Computed values

Formula; Symmetry; Case; Functional; Theoretical band gap E_g [eV]
NbCuSn(010) surface; Pnma; 3.9 Å thick film; PBEsol; 0.0